Computed values

crystal	symmetry	method	arithmetic mean of the Voigt and Reuss shear moduli [GPa]	polycrystalline Young's modulus (Hill) [GPa]	elastic stiffness constant C11 [GPa]	elastic stiffness constant C12 [GPa]	elastic stiffness constant C13 [GPa]	elastic stiffness constant C33 [GPa]
MoPd4	I4/mmm	PET-MAD-S 1.6 (machine-learned potential)	64.35	172.7	297.1	94.35	151.1	252.4